r2SCAN run on trigonal Ba2Sr3Nb4O15 (P3m1) (remark: doubtful: the cell and its end members may not have kept one structure) finished: energy of mixing ΔE_mix (reference states: Ba5Nb4O15 and Sr5Nb4O15, both in space group P-3m1) = 4.336 meV per atom
MACE-MPA-0 (machine-learned potential) run on Ba3Sr2Nb4O15 (P3m1) (remark: doubtful: the cell and its end members may not have kept one structure) finished: energy of mixing ΔE_mix (reference states: Ba5Nb4O15 and Sr5Nb4O15, both in space group P-3m1) = 10.66 meV per atom
N12 run on trigonal BaSr4Nb4O15 (P3m1) (remark: doubtful: it includes the strain energy of another functional's geometry) finished: energy of mixing ΔE_mix (reference states: Ba5Nb4O15 and Sr5Nb4O15, both in space group P-3m1) = -1.047 meV per atom